Computed values

Q: What does DFT-PBEsol give for Al2InB3P3Sb3 (P31m)?
A: The electron band mass is 0.27 mₑ.

Q: What does DFT-HSE06 give for LaYPd2 (P4/mmm)?
A: The mean density of states in a window of roughly ±0.4 eV centred on EF is 0.627 states/eV per atom.